{"compound": "LaPd3(111) [Pm-3m]/SrMg2As2(0001) [P-3m1]", "method": "r²SCAN+rVV10 with HSE06 band edges", "remark": "this method failed a lab check: a barrier's change between two metals on one substrate", "barrier height Φ_Bn [eV]": 0.79, "barrier height Φ_Bp [eV]": 1.06}
{"compound": "1L-arsenene supported on TaS2", "method": "r²SCAN+rVV10 with HSE06 band edges", "remark": "this method failed a lab check: a barrier's change between two contacts, against spectra", "barrier height Φ_Bn [eV]": 1.936, "barrier height Φ_Bp [eV]": 0.169}